Relaxed structures from a DFT study of C on Si's site near the interface of nitrided SiO2 on the polar faces of 4H-SiC

They can include metastable forms and reference structures, such as a clean host or a free molecule. Learned potentials proposed many of the starting structures, and made any amorphous part.

A periodic cell (C84H3N13O62Si121, charge +3, net moment 1 μB), relaxed in r2SCAN:
283
Lattice="11.0972 0 0 -0.4268 11.089 0 -0.4669 -0.38 26.8402" pbc="T T T"
C 10.1 2.796 0.617
C 2.082 1.986 0.709
C 6.36 6.435 0.73
C 3.283 7.209 0.68
C 0.207 7.851 0.68
C 7.973 0.515 0.754
C 1.202 4.976 0.819
N 5.015 1.287 0.929
N 7.101 3.501 0.928
N 8.375 8.69 0.94
N 5.427 9.469 0.918
N 2.475 10.16 0.94
N 10.565 10.876 0.884
N 4.198 4.202 0.966
N 9.259 5.731 0.993
Si 1.619 0.248 1.331
Si 9.819 1.052 1.319
Si 0.764 3.24 1.337
Si 8.796 4.029 1.349
Si 5.026 7.747 1.279
Si 1.999 8.466 1.331
Si 10.065 9.192 1.31
Si 6.636 1.849 1.372
Si 3.771 2.516 1.376
Si 5.847 4.695 1.396
Si 2.939 5.43 1.395
Si 8.06 6.965 1.412
Si 7.081 9.784 1.446
Si 4.149 10.668 1.377
Si -0.153 6.162 1.453
C 1.593 0.305 3.233
C 9.699 1.054 3.204
C 6.722 1.775 3.245
C 0.74 3.253 3.233
C 8.85 3.995 3.245
C 5.002 7.686 3.203
C 2.002 8.423 3.23
C 10.141 9.162 3.218
C 3.73 2.518 3.265
C 5.872 4.749 3.276
C 2.884 5.488 3.272
C -0.111 6.209 3.308
C 7.993 6.969 3.287
C 7.135 9.925 3.283
C 4.153 10.657 3.262
Si 6.274 0.068 3.906
Si 3.296 0.799 3.892
Si 0.321 1.537 3.869
Si 8.422 2.283 3.875
Si 5.436 3.024 3.898
Si 2.452 3.757 3.883
Si 10.555 4.482 3.893
Si 7.575 5.239 3.899
Si 4.588 5.978 3.891
Si 1.598 6.712 3.898
Si 9.704 7.458 3.906
Si 6.702 8.185 3.902
Si 3.718 8.928 3.868
Si 0.738 9.671 3.873
Si 8.863 10.408 3.867
C 6.286 0.079 5.796
C 3.302 0.813 5.787
C 0.315 1.548 5.765
C 8.426 2.288 5.772
C 5.446 3.034 5.786
C 2.453 3.773 5.777
C 10.56 4.505 5.782
C 7.574 5.255 5.789
C 4.591 5.997 5.785
C 1.6 6.731 5.792
C 9.702 7.476 5.794
C 6.706 8.209 5.794
C 3.725 8.941 5.777
C 0.742 9.678 5.773
C 8.854 10.42 5.764
Si 1.596 0.314 6.397
Si 9.708 1.053 6.391
Si 6.722 1.804 6.416
Si 3.738 2.544 6.402
Si 0.749 3.277 6.396
Si 8.852 4.021 6.398
Si 5.869 4.764 6.415
Si 2.888 5.501 6.405
Si -0.111 6.239 6.403
Si 7.998 6.979 6.421
Si 5.003 7.716 6.424
Si 2.022 8.452 6.422
Si 10.137 9.196 6.415
Si 7.143 9.935 6.412
Si 4.152 10.669 6.418
C 1.596 0.326 8.281
C 9.703 1.065 8.272
C 6.718 1.825 8.306
C 3.744 2.567 8.287
C 0.749 3.298 8.283
C 8.841 4.05 8.275
C 5.862 4.784 8.307
C 2.89 5.522 8.29
C -0.121 6.267 8.285
C 7.995 7.002 8.314
C 5.001 7.735 8.316
C 2.017 8.471 8.324
C 10.133 9.218 8.309
C 7.139 9.954 8.305
C 4.149 10.687 8.315
Si 8.002 0.589 8.938
Si 5.011 1.327 8.943
Si 2.05 2.04 8.894
Si 10.112 2.798 8.867
Si 7.149 3.555 8.938
Si 1.182 5.055 8.894
Si 9.287 5.765 8.939
Si 8.429 8.73 8.948
Si -0.527 10.942 8.94
Si 4.162 4.29 8.952
Si 6.29 6.507 8.953
Si 3.301 7.238 8.967
Si 0.308 7.978 8.961
Si 5.435 9.454 8.955
Si 2.445 10.194 8.966
C 10.096 2.821 10.715
C -0.096 -0.116 10.841
C 7.996 0.617 10.832
C 4.999 1.35 10.836
C 2.058 2.049 10.758
C 7.15 3.584 10.829
C 1.174 5.093 10.757
C 9.284 5.789 10.838
C 6.287 6.532 10.847
C 8.426 8.765 10.841
C 4.158 4.315 10.861
C 3.289 7.253 10.873
C 0.289 7.997 10.868
C 5.423 9.469 10.852
C 2.433 10.211 10.876
Si 0.735 3.327 11.168
Si 9.717 1.134 11.443
Si 8.873 4.062 11.449
Si 1.595 0.384 11.529
Si 6.702 1.867 11.455
Si 3.711 2.595 11.486
Si 5.873 4.816 11.497
Si 2.846 5.531 11.516
Si -0.115 6.267 11.519
Si 7.999 7.041 11.461
Si 4.99 7.745 11.515
Si 1.986 8.484 11.517
Si 10.127 9.27 11.498
Si 7.123 9.991 11.476
Si 4.145 10.718 11.487
C 0.751 3.322 12.891
C 9.74 1.168 13.326
C 6.693 1.89 13.315
C 8.015 7.063 13.322
C 3.707 2.619 13.386
C 8.918 4.056 13.352
C 5.923 4.84 13.399
C 2.834 5.504 13.449
C 4.98 7.729 13.425
C 1.977 8.483 13.394
C 10.131 9.313 13.397
C 7.119 10.011 13.356
C 4.152 10.714 13.372
C 1.607 0.416 13.507
C -0.114 6.249 13.471
Si 0.361 1.842 13.926
Si 8.419 2.372 13.914
Si 2.216 3.742 13.928
Si -0.365 4.386 13.935
Si 6.264 0.175 13.987
Si 3.347 0.899 14.039
Si 5.437 3.153 14.031
Si 7.678 5.34 13.955
Si 9.687 7.599 14.006
Si 6.707 8.27 14.002
Si 3.686 8.991 13.967
Si 8.816 10.557 13.955
Si 4.562 5.98 14.073
Si 1.573 6.746 14.144
Si 0.726 9.752 14.12
C 0.731 3.302 15.222
O 8.429 2.231 15.537
H 6.711 8.265 15.48
O 3.668 1.002 15.647
O 7.976 5.462 15.561
O 3.483 8.965 15.581
O 8.582 10.761 15.578
N 6.33 0.462 15.72
O 4.57 5.736 15.7
N 9.513 7.817 15.708
N 5.404 3.165 15.783
N 1.639 6.828 15.909
N 0.74 9.464 15.861
Si 7.971 0.802 16.184
Si 5.075 1.522 16.332
H 0.711 3.28 16.31
Si 2.145 8.472 16.37
Si 8.979 6.359 16.476
Si 5 4.574 16.778
O 10.356 5.5 16.762
Si -0.635 8.842 16.767
Si 0.612 6.307 17.246
O 8.077 0.974 17.738
O 8.167 6.844 17.747
O 3.83 3.984 17.767
O 6.028 5.328 17.806
O 0.063 7.759 17.76
O 4.869 1.601 17.93
O 2.656 8.451 17.88
O 9.727 9.742 17.899
Si 6.796 6.558 18.552
Si 3.919 2.672 18.738
O 1.171 5.727 18.665
O 5.928 7.92 18.679
O 0.188 0.719 18.941
O 2.468 2.022 19.008
O 5.913 10.597 19.1
Si 7.58 0.544 19.199
O 1.994 10.457 19.34
Si 9.894 10.544 19.306
Si 2.516 8.933 19.415
Si 1.667 0.772 19.622
Si 5.569 9.125 19.715
O 8.857 -0.18 19.859
O 7.349 1.939 19.959
O 7.366 6.227 20.02
O 4.587 3.029 20.149
Si 0.708 6.473 20.08
O 10.161 6.472 20.102
O 3.996 8.969 20.081
O 1.506 7.903 20.167
O 8.821 4.181 20.461
Si 8.791 5.793 20.665
O -0.553 9.888 20.674
O 6.504 9.047 21.034
Si 7.93 2.979 21.061
O 1.427 0.837 21.236
O 1.158 5.668 21.42
Si 5.159 2.711 21.617
O 6.574 3.482 21.809
O 5.377 1.105 21.855
Si 0.081 10.753 21.911
O 8.917 2.243 22.091
O 8.653 6.193 22.217
Si 6.758 9.574 22.535
O 4.089 3.15 22.724
O 7.999 -0.117 22.766
O 10.538 0.352 22.908
O 0.975 9.804 22.881
Si 1.328 5.719 23.023
Si 9.096 1.026 23.109
Si 5.074 0.29 23.221
O 5.299 9.909 23.163
O 7.505 8.379 23.292
O 3.501 0.15 23.437
Si 7.79 6.8 23.418
O 2.355 6.895 23.465
O 1.943 4.331 23.562
O 6.42 5.951 23.6
O -0.064 5.968 23.795
Si 3.332 3.67 24.029
Si 1.936 10.302 24.078
O 5.611 1.136 24.551
O 8.992 1.717 24.623
O 4.309 4.739 24.754
Si 5.363 5.954 24.803
O 8.659 6.653 24.765
O 4.594 7.384 24.8
Si 2.989 7.533 24.792
O 2.577 9.077 24.891
O 1.596 0.151 25.148
O 2.936 2.493 25.089
Si 10.057 5.945 25.071
O 0.319 2.436 25.203
O 7.201 10.331 25.293
O 9.719 4.349 25.364
Si 9.873 2.738 25.563
Si 1.657 1.677 25.668
O 2.494 6.7 26.116
O -0.306 6.997 26.142
O 6.214 5.878 26.185
C 7.539 -0.24 26.298
H 0.773 4.636 26.567

A periodic cell (C84H3N13O62Si121, charge +4), relaxed in r2SCAN:
283
Lattice="11.0972 0 0 -0.4268 11.089 0 -0.4669 -0.38 26.8402" pbc="T T T"
C 7.853 0.555 0.592
C 10.049 2.817 0.577
C 3.206 7.176 0.624
C 0.202 7.825 0.616
C 2.03 2.012 0.713
C 6.292 6.461 0.703
C 1.144 4.976 0.811
N 4.941 1.316 0.926
N 7.041 3.534 0.901
N 8.344 8.708 0.928
N 5.356 9.501 0.882
N 2.42 10.2 0.93
N 10.513 10.896 0.862
N 4.138 4.214 0.963
N 9.201 5.759 0.968
Si 9.658 1.049 1.196
Si 1.551 0.287 1.316
Si 6.61 1.834 1.309
Si 0.694 3.24 1.323
Si 8.736 4.041 1.311
Si 4.989 7.814 1.275
Si 1.965 8.542 1.325
Si 10.006 9.246 1.272
Si 7.047 9.907 1.319
Si 3.717 2.526 1.381
Si 5.792 4.702 1.379
Si 2.876 5.409 1.401
Si -0.21 6.151 1.441
Si 8.021 7.006 1.403
Si 4.101 10.713 1.359
C 9.641 1.064 3.139
C 1.545 0.322 3.219
C 6.67 1.798 3.215
C 0.687 3.265 3.219
C 8.802 4.01 3.215
C 4.946 7.702 3.176
C 1.967 8.431 3.197
C 10.106 9.168 3.189
C 7.086 9.944 3.213
C 4.106 10.677 3.246
C 3.68 2.536 3.264
C 5.822 4.767 3.258
C 2.834 5.496 3.266
C -0.158 6.223 3.288
C 7.941 6.985 3.271
Si 0.252 1.549 3.834
Si 8.37 2.294 3.838
Si 8.801 10.437 3.817
Si 6.237 0.092 3.871
Si 3.25 0.819 3.882
Si 5.393 3.036 3.881
Si 2.398 3.763 3.878
Si 10.503 4.489 3.875
Si 7.527 5.248 3.879
Si 4.541 5.99 3.877
Si 1.552 6.72 3.883
Si 9.659 7.471 3.887
Si 6.664 8.223 3.867
Si 3.682 8.96 3.862
Si 0.691 9.698 3.855
C 0.272 1.556 5.74
C 8.388 2.298 5.745
C 8.814 10.428 5.729
C 6.25 0.089 5.771
C 3.263 0.823 5.776
C 5.407 3.045 5.772
C 2.412 3.782 5.768
C 10.52 4.514 5.764
C 7.534 5.263 5.769
C 4.552 6.007 5.769
C 1.56 6.741 5.775
C 9.661 7.485 5.773
C 6.664 8.222 5.766
C 3.686 8.953 5.762
C 0.705 9.684 5.754
Si 1.557 0.326 6.379
Si 9.668 1.063 6.365
Si 6.686 1.813 6.396
Si 3.701 2.554 6.391
Si 0.709 3.284 6.381
Si 8.812 4.029 6.379
Si 5.831 4.772 6.402
Si 2.85 5.509 6.394
Si -0.15 6.246 6.387
Si 7.955 6.987 6.4
Si 4.967 7.724 6.409
Si 1.985 8.459 6.41
Si 10.095 9.204 6.391
Si 7.103 9.945 6.387
Si 4.117 10.681 6.404
C 1.566 0.331 8.265
C 9.672 1.069 8.252
C 6.689 1.83 8.29
C 3.715 2.572 8.277
C 0.718 3.301 8.269
C 8.81 4.054 8.259
C 5.832 4.789 8.296
C 2.861 5.526 8.279
C -0.151 6.271 8.269
C 7.963 7.007 8.296
C 4.973 7.74 8.302
C 1.988 8.475 8.31
C 10.103 9.223 8.288
C 7.11 9.958 8.286
C 4.122 10.692 8.301
Si 7.972 0.593 8.92
Si 4.984 1.332 8.931
Si 2.021 2.046 8.881
Si 10.082 2.802 8.851
Si 7.12 3.56 8.925
Si 4.135 4.295 8.944
Si 1.153 5.06 8.882
Si 9.256 5.769 8.923
Si 6.261 6.51 8.942
Si 0.279 7.983 8.944
Si 8.399 8.734 8.93
Si 5.406 9.457 8.941
Si -0.557 10.946 8.922
Si 3.275 7.242 8.955
Si 2.417 10.2 8.95
C 10.073 2.823 10.703
C 1.154 5.095 10.748
C -0.117 -0.115 10.826
C 7.974 0.618 10.817
C 4.979 1.352 10.826
C 2.038 2.05 10.75
C 7.128 3.586 10.821
C 9.263 5.79 10.826
C 6.267 6.531 10.841
C 8.406 8.766 10.825
C 5.403 9.465 10.842
C 4.139 4.316 10.857
C 3.27 7.252 10.864
C 0.27 7.998 10.853
C 2.413 10.213 10.862
Si 0.712 3.331 11.156
Si 9.696 1.135 11.43
Si 6.681 1.87 11.448
Si 8.851 4.064 11.441
Si 1.576 0.384 11.519
Si 3.693 2.596 11.483
Si 5.853 4.817 11.501
Si 2.829 5.532 11.514
Si -0.135 6.269 11.508
Si 7.98 7.043 11.453
Si 4.971 7.74 11.514
Si 1.968 8.485 11.505
Si 10.109 9.27 11.483
Si 7.104 9.991 11.463
Si 4.126 10.719 11.476
C 0.742 3.313 12.882
C 9.728 1.163 13.313
C 6.681 1.886 13.309
C 8.907 4.052 13.347
C 8.007 7.062 13.314
C 7.112 10.004 13.342
C 3.696 2.615 13.386
C 5.914 4.834 13.411
C 4.97 7.714 13.431
C 1.969 8.478 13.382
C 10.124 9.31 13.382
C 4.144 10.709 13.361
C 1.598 0.411 13.499
C 2.826 5.496 13.452
C -0.123 6.245 13.462
Si 0.348 1.836 13.919
Si 8.408 2.368 13.914
Si 2.201 3.739 13.93
Si -0.377 4.387 13.934
Si 8.81 10.552 13.946
Si 6.26 0.168 13.98
Si 3.34 0.894 14.043
Si 7.673 5.344 13.961
Si 9.678 7.604 14.004
Si 6.697 8.268 14
Si 3.678 8.988 13.961
Si 5.426 3.147 14.05
Si 4.549 5.963 14.114
Si 1.564 6.747 14.14
Si 0.718 9.748 14.114
C 0.714 3.297 15.214
O 8.426 2.216 15.535
H 6.711 8.268 15.478
O 3.677 0.984 15.647
O 7.983 5.477 15.562
O 3.485 8.965 15.572
O 8.594 10.747 15.569
N 6.343 0.436 15.708
O 4.554 5.672 15.74
N 9.519 7.826 15.704
N 5.403 3.138 15.804
N 1.647 6.829 15.899
N 0.745 9.461 15.85
Si 7.981 0.782 16.186
Si 5.09 1.484 16.338
H 0.688 3.27 16.302
Si 2.15 8.475 16.368
Si 8.994 6.367 16.479
O 10.369 5.495 16.736
Si 5.067 4.541 16.84
Si -0.622 8.845 16.773
Si 0.621 6.298 17.233
O 8.1 0.947 17.74
O 6.136 5.344 17.777
O 8.227 6.867 17.772
O 0.069 7.744 17.751
O 4.945 1.507 17.936
O 2.654 8.466 17.877
O 9.799 9.756 17.926
O 4.057 3.934 17.985
O 1.186 5.716 18.647
Si 6.857 6.564 18.577
O 5.95 7.893 18.717
Si 4.06 2.542 18.849
O 0.221 0.757 18.934
O 2.534 2.026 18.934
O 5.946 10.555 19.093
Si 7.622 0.483 19.201
Si 9.968 10.563 19.336
Si 2.52 8.942 19.416
O 2.008 10.47 19.353
Si 1.712 0.817 19.588
Si 5.576 9.106 19.739
O 8.905 -0.234 19.856
O 7.364 1.85 20.001
O 7.419 6.231 20.05
O 10.186 6.443 20.13
Si 0.731 6.463 20.063
O 3.998 8.959 20.08
O 1.507 7.901 20.155
O 4.666 2.537 20.343
O 8.843 4.117 20.341
Si 8.83 5.71 20.659
O -0.436 9.981 20.725
Si 7.991 2.931 21.032
O 6.476 9.069 21.074
O 1.514 0.981 21.198
O 1.203 5.647 21.393
Si 5.294 2.593 21.838
O 6.656 3.48 21.796
Si 0.677 -0.217 21.925
O 9.029 2.22 22.031
O 8.686 5.935 22.254
Si 6.945 9.535 22.542
O 5.718 1.19 22.572
O 8.186 -0.16 22.707
O 4.154 3.198 22.784
O 1.315 10.026 22.822
O -0.394 0.41 22.956
Si 1.362 5.711 22.987
Si 9.219 1.023 23.08
O 7.814 8.314 23.087
Si 7.867 6.745 23.369
O 2.398 6.883 23.431
O 5.577 9.772 23.386
O 1.96 4.335 23.562
O 6.407 6.067 23.594
Si 5.488 0.146 23.784
O -0.013 6.008 23.781
O 3.911 0.073 24.034
Si 3.352 3.706 24.06
Si 2.097 10.366 24.192
O 9.03 1.761 24.56
O 4.314 4.803 24.778
Si 5.359 6.027 24.796
O 8.678 6.63 24.765
Si 2.942 7.526 24.783
O 4.543 7.429 24.873
Si 10.082 5.936 25.024
O 2.396 8.999 24.996
O 1.62 0.207 25.148
O 2.951 2.55 25.135
O 0.333 2.484 25.201
O 6.244 0.561 25.264
O 9.75 4.371 25.35
O 7.574 10.225 25.388
Si 9.876 2.75 25.537
Si 1.66 1.724 25.679
C 7.254 -0.075 25.909
O 2.466 6.617 26.114
O -0.284 7.068 26.108
O 6.204 5.948 26.19
H 0.726 4.623 26.56

A periodic cell (C84H3N13O62Si121, charge +2), relaxed in r2SCAN:
283
Lattice="11.0972 0 0 -0.4268 11.089 0 -0.4669 -0.38 26.8402" pbc="T T T"
C 2.015 2.019 0.707
C 10.077 2.871 0.74
C 3.279 7.252 0.696
C 0.202 7.904 0.705
C 6.332 6.46 0.772
C 7.963 0.57 0.94
N 4.995 1.326 0.932
C 1.199 5.012 0.86
N 8.363 8.716 0.93
N 5.398 9.499 0.907
N 2.446 10.202 0.944
N 10.539 10.915 0.906
N 7.079 3.541 0.977
N 4.181 4.235 0.975
N 9.239 5.764 1.011
Si 9.724 1.058 1.325
Si 5.016 7.792 1.309
Si 1.988 8.506 1.35
Si 10.035 9.234 1.323
Si 7.084 9.899 1.347
Si 1.574 0.276 1.363
Si 6.658 1.843 1.386
Si 3.749 2.544 1.373
Si 0.747 3.283 1.411
Si 8.751 4.081 1.435
Si 5.828 4.721 1.443
Si 2.934 5.47 1.423
Si 8.038 7.011 1.428
Si 4.134 10.703 1.382
Si -0.171 6.202 1.476
C 4.984 7.721 3.221
C 1.986 8.456 3.242
C 10.119 9.195 3.229
C 1.574 0.337 3.252
C 9.684 1.09 3.251
C 6.692 1.814 3.297
C 3.701 2.549 3.265
C 0.726 3.29 3.278
C 8.823 4.034 3.3
C 5.845 4.781 3.31
C 2.872 5.523 3.292
C -0.128 6.244 3.324
C 7.973 7.001 3.299
C 7.118 9.958 3.272
C 4.135 10.688 3.266
Si 6.262 0.092 3.912
Si 3.28 0.828 3.902
Si 0.306 1.566 3.896
Si 8.399 2.309 3.91
Si 5.407 3.054 3.92
Si 2.44 3.79 3.909
Si 10.536 4.519 3.927
Si 7.547 5.276 3.934
Si 4.571 6.015 3.917
Si 1.583 6.746 3.915
Si 9.683 7.492 3.921
Si 6.685 8.223 3.9
Si 3.703 8.961 3.881
Si 0.718 9.698 3.885
Si 8.836 10.437 3.874
C 6.268 0.102 5.807
C 3.285 0.839 5.795
C 0.298 1.575 5.786
C 8.407 2.315 5.801
C 5.423 3.06 5.808
C 2.437 3.8 5.795
C 10.542 4.534 5.805
C 7.552 5.284 5.813
C 4.573 6.026 5.803
C 1.582 6.756 5.804
C 9.684 7.501 5.804
C 6.688 8.238 5.797
C 3.706 8.969 5.786
C 0.723 9.703 5.782
C 8.834 10.445 5.776
Si 1.58 0.336 6.407
Si 9.689 1.077 6.406
Si 6.699 1.828 6.43
Si 3.717 2.568 6.42
Si 0.731 3.305 6.415
Si 8.831 4.05 6.418
Si 5.846 4.791 6.434
Si 2.869 5.529 6.422
Si -0.13 6.269 6.418
Si 7.979 7.009 6.432
Si 4.984 7.746 6.433
Si 2.003 8.479 6.431
Si 10.118 9.221 6.423
Si 7.124 9.96 6.421
Si 4.132 10.694 6.427
C 1.58 0.343 8.286
C 9.687 1.083 8.284
C 6.701 1.841 8.317
C 3.726 2.582 8.298
C 0.732 3.315 8.296
C 8.825 4.067 8.29
C 5.844 4.8 8.32
C 2.873 5.539 8.301
C -0.137 6.285 8.295
C 7.978 7.021 8.321
C 4.986 7.754 8.322
C 2.001 8.489 8.328
C 10.116 9.237 8.313
C 7.123 9.971 8.312
C 4.133 10.705 8.32
Si 7.984 0.607 8.943
Si 4.993 1.345 8.949
Si 2.031 2.058 8.899
Si 10.094 2.816 8.877
Si 7.13 3.572 8.946
Si 1.163 5.073 8.902
Si 9.267 5.783 8.945
Si -0.543 10.96 8.944
Si 4.142 4.306 8.96
Si 6.27 6.525 8.957
Si 3.284 7.256 8.969
Si 0.291 7.997 8.962
Si 8.412 8.748 8.95
Si 5.416 9.473 8.957
Si 2.427 10.213 8.966
C 10.083 2.829 10.726
C -0.11 -0.107 10.845
C 7.984 0.624 10.836
C 4.987 1.359 10.841
C 2.041 2.059 10.76
C 7.136 3.59 10.836
C 1.161 5.099 10.763
C 9.268 5.794 10.844
C 6.272 6.539 10.848
C 8.412 8.77 10.841
C 4.143 4.321 10.865
C 3.275 7.261 10.873
C 0.277 8.006 10.867
C 5.409 9.477 10.853
C 2.418 10.22 10.874
Si 0.728 3.328 11.169
Si 9.706 1.137 11.444
Si 6.694 1.868 11.449
Si 1.585 0.389 11.52
Si 3.699 2.596 11.479
Si 8.862 4.062 11.452
Si 5.862 4.819 11.49
Si 2.839 5.535 11.508
Si -0.126 6.27 11.508
Si 7.986 7.043 11.454
Si 4.981 7.748 11.505
Si 1.978 8.489 11.504
Si 10.116 9.273 11.487
Si 7.114 9.993 11.466
Si 4.133 10.722 11.476
C 0.733 3.329 12.893
C 9.727 1.17 13.334
C 6.683 1.887 13.312
C 7.999 7.062 13.316
C 7.109 10.01 13.348
C 3.689 2.615 13.384
C 8.901 4.055 13.366
C 5.907 4.839 13.396
C 2.825 5.505 13.445
C 4.968 7.73 13.419
C 1.965 8.487 13.385
C 10.116 9.312 13.389
C 4.135 10.715 13.363
C 1.593 0.419 13.507
C -0.13 6.254 13.462
Si 0.355 1.84 13.918
Si 8.408 2.364 13.921
Si 2.211 3.739 13.913
Si -0.376 4.386 13.923
Si 7.663 5.337 13.943
Si 3.681 8.988 13.943
Si 8.809 10.551 13.94
Si 6.253 0.164 13.954
Si 3.337 0.895 14.029
Si 5.426 3.14 13.996
Si 9.676 7.591 13.979
Si 6.696 8.268 13.987
Si 4.556 5.977 14.058
Si 1.565 6.738 14.104
Si 0.716 9.75 14.089
C 0.73 3.302 15.215
H 6.703 8.265 15.467
O 8.405 2.198 15.556
O 7.951 5.468 15.558
O 3.484 8.959 15.564
O 8.575 10.731 15.574
N 6.312 0.423 15.695
O 3.658 0.992 15.65
O 4.585 5.728 15.697
N 9.501 7.804 15.689
N 5.401 3.136 15.755
N 0.731 9.452 15.838
N 1.63 6.815 15.878
Si 7.945 0.755 16.164
Si 5.081 1.496 16.3
H 0.713 3.277 16.304
Si 2.131 8.458 16.309
Si 8.978 6.349 16.452
Si 5.04 4.542 16.726
O 10.348 5.473 16.73
Si -0.632 8.813 16.727
Si 0.606 6.286 17.194
O 7.985 0.857 17.734
O 6.128 5.216 17.743
O 0.031 7.719 17.74
O 3.913 3.998 17.793
O 8.207 6.824 17.764
O 2.606 8.443 17.833
O 4.94 1.579 17.919
O 9.763 9.724 17.88
Si 6.852 6.423 18.535
O 1.163 5.706 18.626
Si 3.992 2.661 18.706
O 5.92 7.739 18.71
O 0.266 0.736 18.805
O 2.51 2.058 18.857
Si 7.625 0.425 19.22
Si 10.019 10.555 19.238
O 6.045 10.384 19.309
O 2.053 10.489 19.316
Si 2.46 8.923 19.351
Si 1.73 0.826 19.493
O 9.016 -0.116 19.824
Si 5.513 8.906 19.754
O 7.325 1.815 19.987
O 7.407 5.964 19.979
Si 0.681 6.459 20.019
O 3.928 8.88 20.02
O 10.135 6.337 20.111
O 1.419 7.923 20.102
O 4.565 2.912 20.194
O 8.912 3.969 20.643
O -0.347 9.945 20.603
Si 8.809 5.604 20.702
O 1.493 1.002 21.106
Si 7.909 2.802 21.122
O 6.184 8.563 21.183
O 1.182 5.722 21.377
Si 5.133 2.679 21.67
Si 0.779 -0.28 21.81
O 6.575 3.415 21.83
O 5.452 1.096 22.003
O 8.731 1.885 22.198
O 8.613 6.04 22.241
O 7.879 10.304 22.157
Si 6.746 9.217 22.52
Si 9.124 0.436 22.748
O 1.48 10.093 22.737
O -0.409 0.192 22.817
O 4.059 3.098 22.789
Si 1.318 5.816 22.974
Si 5.433 0.377 23.432
O 2.361 6.957 23.442
O 7.373 8.094 23.435
O 5.625 10.006 23.389
O 1.875 4.391 23.472
Si 7.756 6.538 23.493
O 6.419 5.646 23.68
O -0.067 6.129 23.742
O 3.959 0.316 24.019
Si 3.201 3.683 24.023
Si 2.219 10.441 24.148
O 8.512 0.515 24.343
O 6.443 1.396 24.455
C 7.713 1.489 24.634
O 4.634 7.312 24.669
O 4.195 4.692 24.795
Si 5.317 5.849 24.835
O 8.65 6.483 24.82
Si 3.041 7.545 24.777
O 2.708 9.107 24.874
O 1.624 0.149 25.096
O 2.626 2.578 25.06
O 8.209 2.564 25.111
Si 10.155 6.046 25.092
O -0.059 2.091 25.176
O 10.025 4.446 25.446
Si 1.45 1.646 25.675
Si 9.792 2.905 25.796
O 2.541 6.745 26.107
O -0.282 7.127 26.132
O 6.137 5.839 26.22
H 0.79 4.66 26.612
